Relaxed structures from a DFT study of Ga on As's site near the interface of Al2O3 on In0.5Ga0.5As(110)

They can include metastable forms and reference structures, such as a clean host or a free molecule. Learned potentials proposed many of the starting structures, and made any amorphous part.

A periodic cell (Al120As107Ga61H8In48O180, charge +2), relaxed in HSE06:
524
Lattice="11.849 12.4576 0 -11.849 12.4576 0 0.4713 -0.3127 30.4117" pbc="T T T"
As 1.66 4.135 0.222
As 1.649 8.231 0.193
As -4.477 8.251 0.182
As 7.36 8.258 0.179
As 1.662 16.59 0.151
As 1.642 20.678 0.192
As -10.197 12.436 0.309
As 1.646 12.442 0.31
As -4.037 16.591 0.428
As 7.827 16.588 0.425
Ga 3.109 6.196 0.516
Ga 3.114 18.641 0.489
Ga -2.937 6.441 0.646
Ga -2.769 14.359 0.635
Ga 9.09 14.359 0.628
Ga -2.896 10.021 0.717
Ga 8.953 10.017 0.716
Ga -2.948 18.907 0.652
Ga -9.103 10.288 0.818
Ga 2.748 10.305 0.821
As -4.089 12.274 0.834
As 7.773 12.277 0.835
Ga -9.079 14.545 0.903
Ga 2.777 14.559 0.865
H -3.259 12.291 2.105
H 8.598 12.287 2.109
In 0.224 4.129 2.403
In 0.29 8.233 2.427
In 0.24 16.587 2.355
In 0.289 20.663 2.434
In -5.773 8.206 2.46
In 6.081 8.217 2.468
In -11.66 12.345 2.48
In 0.185 12.368 2.489
In -5.711 16.621 2.502
In 6.14 16.621 2.49
As -1.337 2.019 2.628
As -1.388 6.208 2.562
As 4.465 6.168 2.599
As -1.381 10.25 2.632
As -7.418 10.253 2.605
As 4.435 10.263 2.606
As -1.348 14.493 2.621
As 4.485 14.577 2.623
As -1.401 18.65 2.553
As 4.463 18.619 2.584
As -1.377 22.691 2.63
In -5.986 12.39 2.693
In 5.865 12.403 2.682
As -7.366 14.571 2.652
As 1.786 4.115 4.642
Ga -2.814 6.199 4.604
As 1.761 8.241 4.605
As 7.657 8.24 4.578
As -4.203 8.252 4.585
Ga -2.833 10.321 4.644
Ga 9.024 10.305 4.643
As -10.1 12.372 4.611
As 1.742 12.407 4.617
Ga -2.828 14.476 4.642
Ga 9.004 14.458 4.615
As -4.18 16.561 4.625
As 1.708 16.573 4.575
As 7.688 16.562 4.62
Ga -2.794 18.637 4.631
As 1.754 20.662 4.614
Ga 3.177 6.21 4.681
Ga -8.752 10.277 4.685
Ga 3.098 10.33 4.684
As -4.233 12.403 4.664
As 7.619 12.388 4.665
Ga -8.737 14.45 4.725
Ga 3.086 14.514 4.688
Ga 3.146 18.599 4.656
In -0.118 4.098 6.374
In 0.149 8.306 6.647
As -1.477 1.944 6.736
As -1.477 6.245 6.738
As 4.499 6.19 6.749
In -5.771 8.224 6.686
In 6.105 8.269 6.687
As -7.356 10.308 6.718
As 4.495 10.335 6.716
As -1.464 10.355 6.699
In -11.685 12.348 6.675
In 0.149 12.425 6.689
As -1.464 14.479 6.712
In -5.765 16.553 6.725
In 0.137 16.551 6.668
In 6.074 16.551 6.696
As -1.46 18.62 6.715
As 4.481 18.615 6.729
In 0.137 20.683 6.666
As -1.461 22.766 6.701
In -5.768 12.389 6.781
In 6.067 12.424 6.769
As -7.386 14.475 6.796
As 4.465 14.491 6.753
Ga 2.133 4.101 8.8
Ga -2.862 6.161 8.807
Ga 3.051 6.403 8.754
As 7.68 8.247 8.775
As -4.184 8.251 8.776
As 1.69 8.407 8.755
Ga -8.729 10.216 8.765
Ga -2.811 10.328 8.775
Ga 9.039 10.327 8.776
Ga 3.12 10.42 8.762
As -10.151 12.24 8.788
As -4.176 12.405 8.841
As 7.659 12.399 8.839
As 1.721 12.451 8.782
Ga -2.803 14.476 8.805
Ga 3.089 14.512 8.825
Ga 8.99 14.481 8.809
As -4.177 16.546 8.8
As 7.643 16.546 8.804
As 1.701 16.553 8.778
Ga -2.806 18.625 8.803
Ga 3.088 18.598 8.773
As 1.711 20.654 8.758
Ga -8.805 14.252 8.856
As 4.473 6.178 10.785
In 6.083 8.255 10.847
As -7.348 10.306 10.799
As 4.5 10.336 10.796
As -1.476 10.352 10.845
As 4.473 18.616 10.816
As -1.478 22.762 10.848
As -1.485 1.941 10.879
As -1.464 6.236 10.869
In -5.78 8.219 10.857
In 0.159 8.315 10.876
In 12.008 12.339 10.9
In -5.776 12.39 10.915
In 0.147 12.422 10.878
In 6.052 12.434 10.918
As -7.388 14.457 10.902
As -1.465 14.486 10.891
As 4.446 14.485 10.91
In -5.787 16.543 10.863
In 0.147 16.543 10.895
In 6.053 16.542 10.899
As -1.454 18.617 10.887
In 0.144 20.693 10.861
In -0.101 4.075 11.197
As 1.835 4.09 12.909
Ga 3.147 6.224 12.852
As 1.772 8.281 12.915
Ga -8.668 10.294 12.871
Ga 3.179 10.347 12.868
Ga 8.925 10.339 12.858
Ga -2.918 10.353 12.859
As 1.76 12.38 12.942
Ga 3.125 18.62 12.877
As 1.767 20.702 12.906
Ga -2.856 6.176 12.99
As -4.229 8.233 12.958
As 7.618 8.22 12.958
As -10.081 12.344 12.954
As -4.251 12.442 13.024
As 7.591 12.43 13.021
Ga -8.699 14.402 13.016
Ga -2.856 14.485 12.96
Ga 3.123 14.464 13.027
Ga 8.974 14.47 13.007
As 1.77 16.548 12.957
As -4.243 16.562 12.979
As 7.623 16.562 12.997
Ga -2.843 18.619 12.952
In 0.105 8.333 14.944
As -1.57 10.296 14.866
As -7.249 10.387 14.877
As 4.597 10.395 14.875
In 11.861 12.323 14.9
In 0.008 12.352 14.89
In 0.101 20.765 14.932
As -1.573 22.735 14.864
As -1.372 2.037 14.974
In 0.196 4.098 15.029
As -1.399 6.176 14.997
As 4.394 6.164 14.968
In 6.015 8.217 15.049
As -1.391 14.511 14.966
In 0.196 16.559 15.042
As -1.417 18.623 14.991
As 4.396 18.617 14.985
In -5.834 8.207 15.059
As -7.378 14.462 15.15
In -5.829 16.546 15.09
In 6.019 16.544 15.117
As 4.467 14.464 15.158
In -5.604 12.451 15.317
In 6.236 12.46 15.324
Ga 2.626 6.454 16.687
Ga -8.82 10.29 16.732
Ga 3.032 10.311 16.734
Ga 2.616 18.9 16.698
Ga -2.919 10.275 16.938
Ga 8.929 10.268 16.935
As -10.202 12.365 16.915
As 1.636 12.372 16.916
Ga -2.829 6.036 17.022
Ga -9.032 14.492 17.022
Ga 2.81 14.498 17.033
As -3.946 16.319 16.957
As 7.922 16.307 16.965
Ga -2.833 18.499 17.013
As 1.391 8.486 17.138
As 1.379 20.935 17.133
As -4.266 8.081 17.176
As 7.573 8.082 17.175
As 1.504 4.258 17.298
Ga 9.592 14.248 17.307
Ga -2.287 14.263 17.276
As 1.487 16.711 17.324
As -4.033 12.452 17.444
As 7.825 12.452 17.436
H -7.869 10.393 17.995
H 3.989 10.414 17.993
H -4.758 16.455 18.224
H 7.117 16.451 18.237
O 3.588 6.63 18.33
O -1.523 9.98 18.297
O 3.582 19.091 18.336
O -1.522 22.445 18.295
O -1.072 15.263 18.448
O -1.039 2.819 18.453
O -1.894 17.996 18.848
O -1.889 5.543 18.855
O -8.456 13.913 18.894
O 3.39 13.911 18.903
O -1.387 12.924 19.046
O 10.474 12.94 19.03
Al -0.526 4.435 19.101
O -6.866 16.516 19.147
O 4.978 16.518 19.148
Al -0.54 16.875 19.084
Al -0.874 11.332 19.222
Al 10.973 11.34 19.219
Al -9.753 12.594 19.29
Al 2.092 12.592 19.292
Al 3.802 5.283 19.413
Al 3.793 17.741 19.417
Al 3.855 7.846 19.576
Al -4.819 8.442 19.628
Al 7.032 8.442 19.624
O -6.691 9.023 19.587
O 5.156 9.024 19.582
Al 3.854 20.305 19.579
Al -2.121 9.098 19.734
O -3.81 9.869 19.694
O 8.041 9.87 19.691
O 0.788 11.17 19.727
Al -2.118 21.559 19.731
O 0.786 23.637 19.727
O -3.1 7.656 19.873
O -3.095 20.115 19.869
Al -0.685 1.816 19.962
Al -0.697 14.264 19.958
Al -7.832 15.138 19.996
Al 4.012 15.138 20.002
O -5.591 11.561 20.077
O 6.258 11.564 20.073
O 2.77 4.086 20.222
O -8.658 11.271 20.244
O 3.19 11.267 20.246
O 2.771 16.542 20.236
O 1.102 1.358 20.271
Al -2.864 6.024 20.256
O 2.283 8.355 20.34
Al -7.001 10.608 20.343
Al 4.848 10.609 20.338
O 1.095 13.812 20.271
Al -2.859 18.482 20.253
O 2.284 20.822 20.341
O 0.698 5.691 20.403
O -5.92 14.75 20.425
O 5.925 14.752 20.428
Al -5.614 16.466 20.413
Al 6.228 16.468 20.414
O 0.705 18.161 20.419
O -4.512 5.377 20.538
O 4.519 6.503 20.523
Al 1.877 10.097 20.535
O -4.509 17.835 20.537
O 4.515 18.961 20.528
Al 1.875 22.561 20.534
O -0.926 3.599 20.735
O -0.577 8.527 20.672
O -0.924 16.056 20.728
O -0.574 20.994 20.671
O -1.786 10.726 20.772
O 10.063 10.736 20.768
Al -3.765 11.19 20.779
Al 8.081 11.191 20.775
Al -5.544 13.125 20.774
Al 6.303 13.127 20.774
Al 0.775 7.384 20.895
Al 0.779 19.849 20.902
O -3.815 12.972 21.121
O 8.034 12.974 21.116
O -5.16 7.942 21.399
O 6.69 7.943 21.394
Al 1.654 4.612 21.489
Al 1.65 17.073 21.495
Al 5.93 6.319 21.609
Al 5.925 18.777 21.613
O -1.191 13.649 21.692
O 10.659 13.644 21.685
O -8.311 14.603 21.675
O 3.533 14.598 21.681
Al 1.849 1.783 21.798
Al 1.842 14.242 21.798
O -2.034 5.925 21.869
O -6.413 16.96 21.921
O 5.432 16.961 21.924
O -2.029 18.383 21.869
Al -0.676 9.938 21.981
Al -0.678 22.399 21.979
O -6.883 10.181 22.113
O 4.967 10.18 22.108
O -6.627 12.863 22.083
O 5.222 12.862 22.084
Al -1.653 4.192 22.241
O 1.18 9.951 22.151
Al -2.846 13.859 22.238
Al 9.004 13.857 22.234
Al -1.645 16.649 22.239
O 1.18 22.415 22.151
O -4.104 10.476 22.407
O 7.744 10.478 22.403
O 1.13 3.2 22.516
O 1.126 15.658 22.52
Al -5.407 9.249 22.556
Al 6.443 9.249 22.552
O -3.114 15.592 22.611
O 8.733 15.589 22.61
O 2.614 5.435 22.713
O 0.56 7.064 22.703
O 2.61 17.894 22.723
O 0.561 19.536 22.712
Al -1.228 7.143 23
O -10.445 12.959 22.963
O 1.402 12.96 22.966
Al -7.04 14.424 22.999
Al 4.805 14.421 23.002
Al -1.227 19.604 23.002
Al -0.394 12.874 23.061
Al 11.458 12.873 23.055
O 5.184 6.589 23.173
O -1.429 8.871 23.19
Al -7.104 11.601 23.246
Al 4.744 11.597 23.243
O 5.182 19.046 23.18
O -1.433 21.332 23.187
Al 4.311 5.025 23.338
O -0.817 11.234 23.298
O 11.031 11.236 23.297
Al 4.306 17.483 23.342
O -0.726 4.381 23.714
Al 1.952 9.659 23.718
O -2.917 12.887 23.717
O 8.93 12.887 23.713
O -0.727 16.839 23.719
Al 1.951 22.12 23.718
O 2.875 8.176 23.828
O 2.877 20.638 23.833
Al 1.953 6.613 23.911
O -5.412 14.418 23.89
O 6.434 14.415 23.892
Al 1.952 19.075 23.917
Al -3.905 11.383 23.96
Al 7.942 11.382 23.958
O -7.586 15.869 24.043
O 4.264 15.869 24.047
O -8.66 10.899 24.135
O 3.194 10.889 24.134
Al -4.264 15.749 24.114
Al 7.583 15.744 24.114
O -5.727 8.726 24.186
O 6.123 8.725 24.181
O -5.605 11.684 24.194
O 6.242 11.679 24.194
O -7.773 13.192 24.165
O 4.076 13.186 24.166
Al 0.454 2.989 24.288
Al 0.455 15.449 24.297
O -0.68 1.555 24.361
Al 4.512 7.646 24.399
O -0.679 14.013 24.369
Al 4.512 20.103 24.406
Al -9.515 13.02 24.488
Al 2.333 13.025 24.489
O -1.737 6.7 24.618
Al -1.14 10.036 24.602
O -1.736 19.161 24.619
Al -1.141 22.494 24.601
O -4.932 17.199 24.66
O 6.923 17.199 24.658
O 3.583 6.021 24.905
O 0.686 9.682 24.914
O 3.581 18.482 24.911
O 0.685 22.142 24.914
O 2.048 2.236 24.962
O -2.988 10.273 24.96
O 8.86 10.274 24.958
O 2.05 14.696 24.964
Al -2.352 13.734 25.227
Al 9.499 13.732 25.223
Al -0.627 5.332 25.253
Al -5.856 13.123 25.272
Al 5.987 13.118 25.272
O 8.809 15.364 25.35
Al -0.626 17.79 25.258
O 0.895 6.388 25.384
O -3.041 15.368 25.352
O 0.893 18.851 25.389
Al -8.162 15.238 25.574
Al 3.684 15.245 25.58
O 0.223 3.834 25.845
Al -5.307 8.494 25.901
Al 6.541 8.496 25.897
O 0.228 16.295 25.854
Al -8.538 11.028 25.973
Al 3.312 11.027 25.969
O -9.806 12.259 26.041
O 2.044 12.257 26.04
O -4.141 12.918 25.956
O 7.706 12.917 25.955
O -4.334 7 26.072
O -7.04 8.165 26.125
O 4.808 8.166 26.119
O -4.336 19.459 26.07
Al -2.588 19.48 26.149
Al -2.586 7.022 26.15
O -6.931 11.46 26.308
O 4.917 11.465 26.309
O -6.844 14.254 26.341
O 5.003 14.256 26.341
Al -5.011 17.759 26.288
Al 6.84 17.757 26.286
O -1.083 10.307 26.379
O -1.085 22.771 26.378
Al 3.772 5.609 26.635
Al 3.771 18.069 26.641
O 2.986 3.983 26.731
O 2.983 16.444 26.738
O -1.654 5.644 26.755
O 2.512 9.709 26.82
Al 0.648 9.941 26.768
Al -2.876 10.089 26.782
Al 8.972 10.091 26.781
O -1.663 18.099 26.754
O 2.511 22.168 26.822
Al 0.647 22.401 26.768
O -4.722 9.806 26.919
O 7.125 9.809 26.916
O -1.775 13.864 26.878
O 10.082 13.864 26.872
O 5.36 5.433 27.076
Al 1.174 6.806 27.131
O 5.361 17.885 27.072
Al 1.172 19.27 27.134
Al 1.313 3.66 27.219
Al -2.881 15.497 27.154
Al 8.972 15.494 27.15
Al 1.312 16.123 27.242
O -2.408 8.359 27.278
O -2.409 20.82 27.275
O 2.889 6.959 27.428
O 2.888 19.419 27.432
Al 3.727 8.562 27.505
O 7.718 16.749 27.483
O -4.136 16.751 27.485
Al 3.727 21.021 27.51
O 0.297 8.265 27.58
O 0.295 20.729 27.581
Al -6.102 10.723 27.684
Al 5.745 10.723 27.683
Al -3.939 12.788 27.718
Al 7.905 12.787 27.716
O 0.941 1.981 27.821
Al -10.096 12.779 27.812
Al 1.751 12.778 27.812
O 0.934 14.433 27.817
O 0.743 5.252 27.941
O 0.733 17.722 27.944
O -2.785 11.458 27.974
O 0.494 11.457 27.958
O 9.062 11.46 27.974
O 0.494 23.919 27.958
Al -6.897 13.654 28.082
Al 4.951 13.656 28.082
Al -0.769 1.851 28.229
O -8.466 13.002 28.25
Al -0.773 14.309 28.233
O -1.456 3.497 28.306
Al -0.993 5.196 28.335
O -5.574 12.322 28.294
O 6.273 12.322 28.296
O 3.38 13.009 28.253
O -3.818 14.434 28.273
O 8.037 14.432 28.271
O -1.46 15.957 28.311
Al -1.002 17.658 28.336
O -7.119 9.573 28.478
O 4.73 9.57 28.474
Al -1.191 8.243 28.607
Al -1.194 20.702 28.606
Al -1.134 11.474 28.767
Al 10.713 11.475 28.765
Al 6.945 15.758 28.849
Al -4.911 15.76 28.851
O -6.428 15.008 29.034
O 5.43 15.007 29.034
O -1.336 6.59 29.343
O -1.347 19.053 29.341
O -1.272 9.803 29.477
O -1.159 13.161 29.494
O 10.694 13.164 29.494
O -1.274 22.263 29.476
H 4.656 5.862 29.78
H 4.667 18.339 29.759
